{"compound": "SnPbBa2O6", "space_group": "Fm-3m", "system": "on the lattice of Ba2TiSnO6", "method": "HSE06", "theoretical band gap [eV]": 1.62}
{"compound": "Ge4Si3", "space_group": "R3m", "method": "PBEsol", "mean electron effective mass [m_e]": 0.25}
{"compound": "hcp Sn", "system": "at 4.5 GPa", "method": "PBE", "change in volume [%]": -7.632}
{"compound": "Al2GaAs3", "space_group": "I-4m2", "method": "GFN1-xTB (tight binding)", "volume [Å³/atom]": 22.4}
{"compound": "CrTi3HfN5", "space_group": "I4mm", "method": "PBEsol", "theoretical band gap [eV]": 0.00}
{"compound": "Ni4MgSrO8", "space_group": "I-4m2", "system": "no spin", "method": "AM05", "remark": "doubtful: it includes the strain energy of another functional's geometry", "energy relative to the ferromagnetic start [meV per Ni atom]": 38.41}
{"compound": "K5AgS3", "space_group": "P-62m", "system": "+3% biaxial strain in the (0001) plane, other dimensions held", "method": "PBEsol", "remark": "doubtful", "mean electronic relative permittivity": 4.021, "long-wavelength refractive index (mean over directions)": 2.005}
{"compound": "SnCu4As10", "space_group": "R3m", "method": "LDA", "volume [Å³/atom]": 20.6}
{"compound": "WMoS4", "system": "sheet, +1% biaxial strain in its plane", "method": "PET-OMat-S (machine-learned potential)", "remark": "without LO-TO splitting", "highest zone-center phonon frequency [cm-1]": 443}
{"compound": "ZrHfSr2O6", "space_group": "P4/mmm", "method": "r2SCAN", "remark": "doubtful: it includes the strain energy of another functional's geometry", "formation energy [eV/atom]": -3.66}
{"compound": "InBNP", "space_group": "P3m1", "method": "r2SCAN+rVV10", "density of states within about 0.2 eV of the Fermi level [states/eV per atom]": 0.186, "mean Fermi velocity [10⁵ m/s]": 9.991}
{"compound": "Al2Ga4N3P3", "space_group": "P3m1", "system": "+2% biaxial strain in the (0001) plane", "method": "PBEsol", "energy relative to the unstrained cell [meV/atom]": 8.383, "mean in-plane stress, positive in tension [GPa]": 4.412}